Computed values

diamond cubic elemental silicon (#227), Nb_i, charge 0, spin 1/2, about C3v symmetry, nucleus: Si with 4 Si at 2.31 to 2.35 Å, 4.84 Å from the atom with the most spin / HSE06 (remark: sensitive to the k-mesh; the isotropic part lacks core polarization) / Si-29 contact hyperfine constant: -53.0 MHz / axial component b of the ²⁹Si hyperfine tensor (A∥ = a + 2b): -4.72 MHz